{"compound": "ordered In0.75Ga0.25Te0.25Se0.25S0.5", "space_group": "Pm", "method": "DFT-r2SCAN", "remark": "doubtful: it relaxed to a cell whose proportions differ from the given one's by over 8%", "compression modulus [GPa]": 19}